Computed values

formula, case, theory, remark, quadrupole coupling C_Q of ⁷¹Ga [MHz]
amorphous InGaZnO4, "Ga atom (bonded to 4 O; 2.75 Å from the defect) at an O vacancy (charge +2; the missing O was bonded to 2 In, 1 Ga and 1 Zn; nearest metals Zn at 2.5 Å, In at 2.5 Å, Ga at 2.7 Å, In at 2.8 Å and Zn at 3.1 Å)", HSE06 on r2SCAN geometries, such values missed their lab check; a learned potential made the glass, -15.7